Computed values

Compound	Space group	Method	Result
Ti2RhIn	P4/mmm	r2SCAN	⟨V_Bader⟩(Ti) 11.7 Å³; ⟨V_Bader⟩(Rh) 20.6 Å³; ⟨V_Bader⟩(In) 24.2 Å³
YNi2Si2	P4/nmm	r2SCAN	⟨V_Bader⟩(Y) 14.1 Å³; ⟨V_Bader⟩(Ni) 14.7 Å³; ⟨V_Bader⟩(Si) 14.9 Å³
ScCu2Zn9	P6/mmm	r2SCAN	⟨V_Bader⟩(Sc) 12.2 Å³; ⟨V_Bader⟩(Cu) 13.4 Å³; ⟨V_Bader⟩(Zn) 14.8 Å³
Ni14PdCu	Amm2	r2SCAN	⟨V_Bader⟩(Ni) 10.8 Å³; ⟨V_Bader⟩(Pd) 14.2 Å³; ⟨V_Bader⟩(Cu) 10.5 Å³
RuOsP4	P2/m	r2SCAN	⟨V_Bader⟩(Ru) 14.2 Å³; ⟨V_Bader⟩(Os) 15.4 Å³; ⟨V_Bader⟩(P) 14.6 Å³
ErCuW2O8	P-1	r2SCAN	⟨V_Bader⟩(Er) 12.9 Å³; ⟨V_Bader⟩(Cu) 13.5 Å³; ⟨V_Bader⟩(W) 9.1 Å³; ⟨V_Bader⟩(O) 13.4 Å³
C4H7N3O	P2_1/c	r²SCAN+rVV10	⟨V_Bader⟩(C) 8.2 Å³; ⟨V_Bader⟩(H) 5.3 Å³; ⟨V_Bader⟩(O) 16.6 Å³; ⟨V_Bader⟩(N) 13.2 Å³
Nb13In3	Amm2	r2SCAN	⟨V_Bader⟩(Nb) 18.1 Å³; ⟨V_Bader⟩(In) 21.4 Å³
K2CeAlSi4O12	C2/c	r²SCAN+U	⟨V_Bader⟩(K) 22.0 Å³; ⟨V_Bader⟩(Ce) 17.9 Å³; ⟨V_Bader⟩(Al) 3.5 Å³; ⟨V_Bader⟩(Si) 2.8 Å³; ⟨V_Bader⟩(O) 18.3 Å³
orthorhombic copper germanium selenide	-	r2SCAN	⟨V_Bader⟩(Cu) 15.0 Å³; ⟨V_Bader⟩(Ge) 17.2 Å³; ⟨V_Bader⟩(Se) 27.4 Å³
K2Cd2PoO6	C2/m	r2SCAN	⟨V_Bader⟩(K) 19.4 Å³; ⟨V_Bader⟩(Cd) 15.1 Å³; ⟨V_Bader⟩(Po) 12.1 Å³; ⟨V_Bader⟩(O) 15.7 Å³
Sc2Pd5Zn	Pbam	r2SCAN	⟨V_Bader⟩(Sc) 9.8 Å³; ⟨V_Bader⟩(Pd) 18.3 Å³; ⟨V_Bader⟩(Zn) 12.9 Å³